DFT results

Task: estimate the r²SCAN with a full core hole result for an O atom (neighbours Ga at 1.89 Å (which has 4 O), Ga at 1.97 Å (4 O), In at 2.23 Å (6 O), In at 2.43 Å (5 O); 3.97 Å from the defect) at an O vacancy (charge +2; the missing O was bonded to 2 In and 2 Ga; nearest metals Ga at 2.0 Å, Ga at 2.1 Å, In at 2.6 Å, In at 2.7 Å and In at 3.6 Å) in indium gallium oxide (amorphous, 3 In per 1 Ga) (remark: such values missed their lab check; a learned potential made the glass).
Answer: O K-edge XANES onset shift (same atom, with defect minus without) 0.27 eV and shift in the center of gravity of the O K-edge absorption relative to the same atom without the defect -0.21 eV

Task: estimate the HSE06 on r²SCAN geometries result for a Zn atom (neighbours O at 1.88, 1.96 and 1.97 Å; nearest metal Zn at 2.87 Å; 2.32 Å from the defect) at an O vacancy with one H 4.1 Å away (charge 0; as H on metal; the missing O was bonded to 1 In, 1 Ga and 1 Zn; the metals nearest to the vacant site are In at 2.2 Å, Zn at 2.3 Å, In at 2.5 Å, Zn at 2.5 Å and Zn at 3.2 Å) in amorphous InGaZnO4 quenched at 3 K/ps (remark: not checked against measurements; a learned potential made the glass; the structure isn't a minimum in HSE06; it may ionize in a larger cell; the isotropic part lacks core polarization; this form is never the stable one in HSE06).
Answer: isotropic HFCC of ⁶⁷Zn 46.9 MHz, smallest-magnitude ⁶⁷Zn A-tensor principal component 44.5 MHz, intermediate-magnitude ⁶⁷Zn A-tensor principal component 44.8 MHz and ⁶⁷Zn hyperfine coupling A_zz (largest-magnitude principal value) 51.4 MHz

Q: What does HSE06 give for Pd_Al in ordered Ga0.125Al0.875N (Cm) (an ordered alloy, on the 2a site with 4 N neighbours at a mean 1.90 Å) (remark: less sure for a partly filled d or f shell; a charge may not be stable; the host's gap may be too narrow)?
A: The trap level E_t − E_v (+2/+1) is 0.10 eV and the trap depth E_c − E_t (+2/+1) is 5.12 eV.

Q: What does HSE06 give for Al_Ga defect near the interface between amorphous Al2O3 and the amorphous InGaZnO4 beneath it (4.0 Å into the amorphous InGaZnO4 from interface 1, at a site bonded to 4 O) (remark: one site in one model; shallow levels aren't counted)?
A: The stable defect charge from VBM to CBM of amorphous InGaZnO4 is 0.00 e.